Computed values

NiW3B4 (Cm) / HSE06 (remark: without LO-TO splitting) / highest zone-center phonon 762 cm⁻¹
LiYCl4 (C2/m), +2% uniaxial strain along [010] / r2SCAN+D3(BJ) (remark: without LO-TO splitting) / highest zone-center phonon 309 cm⁻¹